Computed values

r2SCAN+rVV10 run on NbCs₂Te₃ in No. 63 finished: electron mass (along c) = 1.1 m_e, electron mass (along a) = 6.8 m_e, electron mass (along b) = 8.2 m_e